First-principles data

crystal  symmetry  system  functional  remark  result  expt.
ordered Cs0.5K0.5F  P4/mmm, No. 123  -  PBEsol+D3(BJ)  -  m_e* 0.48 m₀  -
molybdenum nickel silicide (MoNiSi)  F-43m, No. 216  -  SevenNet-l3i5 (machine-learned potential)  -  average volume per atom 14.6 A^3/atom  -
Ni2CuSn  Ama2  (100) surface, 4.3 Å film  PBE  -  specific surface energy 1.09 J/m²  -
zirconium titanium cobalt silicide (ZrTiCoSi2)  I-4m2, No. 119  Zr-site Hf, on 1 of 5 sublattice sites  PBE  -  density of states within about 0.4 eV of the Fermi energy 0.775 states/eV per atom; spin polarisation of the electronic states near the Fermi level 26.89 %; total spin moment per cell 6.173 μ_B; largest local magnetic moment (spin contribution) 0.772 μ_B  -
tantalum vanadium boride (Ta3V3B4)  P2/m, No. 10  -  PBEsol  -  density of states within about 0.4 eV of the Fermi energy 0.363 states/eV per atom; polycrystalline shear modulus in the Voigt-Reuss-Hill approximation 195.8 GPa; isotropic Young's modulus in the Voigt–Reuss–Hill (VRH) scheme 472.6 GPa; ν_H 0.207  -
AlB2-type VB2  P6/mmm  (11-20) surface, 6.0 Å film  MS2  -  vacuum work function 5.32 eV  VB2 (P6/mmm): work function = 3.98 eV (extrapolated to 0 K from linear high-temperature dependence)
Pt-Co-Cu-Al compound PtCoCu2Al4  Pmm2, No. 25  -  r2SCAN+rVV10  -  density of states within about 0.4 eV of the Fermi energy 0.312 states/eV per atom  -
ordered Si0.5Ge0.5  P3m1, No. 156  Si-site In (site 2 of 4), on 1 of 16 sublattice sites  PBE  doubtful  total spin moment per cell 0.156 μ_B; largest local magnetic moment (spin contribution) 0.016 μ_B  -
TiSn3S7Se  Cm  sheet, 1 layer  PBE+D3(BJ)  -  formation energy per atom -0.60 eV/atom  -
cubic SrF2  Fm-3m, No. 225  Sr-site Ba, on 1 of 8 sublattice sites  PBE  -  computed widest gap in the density of states around E_F 6.944 eV; computed electronic gap between occupied and empty levels 6.944 eV  -
Ru-Ni compound Ru5Ni  Pmn2_1, No. 31  (100)-oriented surface, thickness t = 8.1 Å  PBE  -  vacuum work function 4.48 eV  -
ordered Cs0.5Rb0.5ZnBr3  P-6m2, No. 187  -  MS2  doubtful: it includes the strain energy of another functional's geometry  formation energy per atom -1.34 eV/atom  -
ordered Sc0.6In0.2Al0.2N  Imm2, No. 44  (010)-oriented surface, thickness t = 4.5 Å  revTPSS  -  EA 2.66 eV  -
rocksalt PbSe  Fm-3m, No. 225  neutral interstitial O atom, 32-atom supercell  PBE  -  maximum host-atom displacement 0.611 Å  -
ordered Sn0.5Si0.5O2  C222_1, No. 20  O-site P (site 1 of 2), 12.5% P doping  r2SCAN+rVV10  -  total spin moment per cell 1 μ_B; largest local magnetic moment (spin contribution) 0.381 μ_B  -
Co-Fe compound CoFe  Imma, No. 74  (001)-oriented surface, thickness t = 12.1 Å  PBE  -  ⟨d_NN⟩ 2.429 Å; distance between the top and bottom atomic planes of the slab 10.13 Å; closest atom–atom distance 2.378 Å  -
Zn-Al compound Zn2Al3  Immm, No. 71  (001)-oriented surface, thickness t = 7.1 Å  optB88-vdW  doubtful: it includes the strain energy of another functional's geometry  specific surface energy 0.85 J/m²  -
α-cristobalite SiO2  -  (001)-oriented surface, thickness t = 7.0 Å  LDA  -  valence band maximum below the vacuum level 8.37 eV  SiO2 (amorphous): ionisation energy = 9.4 eV
titanium bromide (TiBr4)  C2/c, No. 15  -  r2SCAN+D3(BJ)  -  ρ_calc 4.172 g/cm^3; ⟨d_NN⟩ 2.414 Å; a-axis length 12.28 Å; cell parameter along the b axis 7.539 Å; c-axis lattice parameter 6.320 Å; angle β between the conventional lattice vectors a and c 90.54 °  TiBr4 (β, Pa-3): density = 3.37 g/cm³ (298 K)
Ba2TiVS6  P-3m1  -  SevenNet-0 (machine-learned potential)  -  average volume per atom 23.2 A^3/atom  -
ordered W0.75Mo0.25  Cmmm, No. 65  (010)-oriented surface, thickness t = 4.5 Å  r2SCAN+SOC  -  vacuum work function 4.61 eV  -
ordered InTe0.5Se0.5  P6_3mc, No. 186  In-site Sn (next to 1 In and 3 Te), on 1 of 16 sublattice sites  r2SCAN+D3(BJ)  -  ΔE_sub 1.19 eV  -
WNbS3Se  Pmm2, No. 25  S-site P (site 2 of 3), 16.7% P doping  LDA  -  density of states within about 0.4 eV of the Fermi energy 0.503 states/eV per atom  -
ordered In0.4Al0.6As  Imm2, No. 44  -  MACE-MPA-0 (machine-learned potential)  -  v_t (polycrystal) 2.490 km/s; Debye temperature (elastic) 281.6 K  -